Computed values

| Formula | Case | Functional | Si-N distance (center to ligand) [Å] | Si-O distance [Å] | N-Si-N angle [degrees] | Smallest N-Si-O angle [degrees] | Largest N-Si-O angle [degrees] |
|---|---|---|---|---|---|---|---|
| gaseous Si(NMe2)2(OH) | name: bis(dimethylamido)(hydroxo)silicon | ωB97X-D3(BJ) | 1.720 | 1.670 | 108 | 103 | 116 |